First-principles data

crystal  case  theory  remark  result
hydroxylated α-cristobalite SiO2(101) with 4.9 single silanols per nm²  reaction O-WCl4* + H2O → O-WCl3(OH)* + HCl (co-reactant's ligand exchange; following O-H* + WCl5 → O-WCl4* + HCl; the grafted W is bonded to one O and one OH of the surface), 1.63 nm² slab cell  r2SCAN+rVV10  the saddle may be that of another motion  Bader charge of the reacting W atom at the transition state 2.55 e; Bader charge of the reacting Cl atom at the transition state -0.34 e
uncovered (110) face of molybdenum  W atom (in Cl3W; bonded to 3 Cl, and to 3 Mo of the surface) of the adsorbed product of the step WCl4* → WCl3* + Cl* (earlier: WCl5 dissociates at its bond to Cl), at a coverage of 0.89/nm²  PBEsol ΔSCF on r2SCAN+rVV10 geometries  not checked against measurements; the product may have lower forms; less sure for a transition metal in a compound  EB(W 4f7/2) + Φ(adsorbate-free surface) − EB(W 4f7/2 of W bonded to 6 F in gas-phase WF6) -9.20 eV